r²SCAN+U predicts that MgSc2SiO6 (Pbcm) (no spin) has a formation energy from the elements of -3.46 eV atom⁻¹.